Computed values

crystal & system & method & remark & Hf 4f7/2 core ionization energy (relative to the vacuum level of the surface with no adsorbate, calibrated using one experimental peak) [eV] \\
\hline
clean monoclinic HfO$_{2}$(001) slab & surface Hf atom (bonded to 4 O, and to O of the adsorbate; 0.8 Å below the adsorbate-free surface's top heavy atom) beside reacted iPrOH (split into C3H7O (on Hf) and H (on O)), adsorbed at an areal density of 0.95/nm² & r²SCAN ΔSCF on r²SCAN+rVV10 geometries & its lab check passed, but had no case like this; the surface is metastable, as it has a lower form; its calibration, in a metal, may not carry over; other products may be lower; less sure for a transition metal in a compound & 21.76 \\